Formula & Symmetry & System & Functional & Remark & Result & experimental value \\
\hline
MgZnSe2 & P3m1 & Br substituting for Se (site 2 of 6), 1 in 18 & PET-OMat-S (machine-learned potential) & - & substitution energy 0.7 eV & - \\
Y₂AsPO₈ & I-4m2 & - & SevenNet-l3i5 (machine-learned potential) & - & formation energy -2.7 eV per atom & - \\
(10-10)-oriented hexagonal CdTe surface & - & film thickness 11.9 Å & DFT-LDA & - & ionization potential 5.5 eV & CdTe (phase not stated): ionisation energy 5.78 eV (photothreshold) \\
potassium magnesium phosphide (KMgP) & P4/nmm & Sr dopant on a K site (SrK), 1/8 substitution & DFT-LDA & doubtful & net spin moment of the cell 0.000 μB; largest spin moment on one atom 0.000 μB & - \\
MoSeTe & P-3m1 & - & revTPSS & doubtful: it includes the strain energy of another functional's geometry & formation energy -0.5 eV per atom & - \\
GeSi₂N₄ & Imma & Al dopant on a Ge site (AlGe), 1/4 substitution & GGA-PBE & doubtful: it includes the strain energy of another functional's geometry & substitution energy -1.6 eV & - \\
L10 CuNi & P4/mmm & - & PW91 & doubtful: it includes the strain energy of another functional's geometry & energy of mixing from Cu and Ni in the Fm-3m structure 48.21 meV/atom & - \\
(110)-oriented zincblende AlP surface & F-43m & film thickness 7.7 Å & HSE & - & electron affinity 4.2 eV & - \\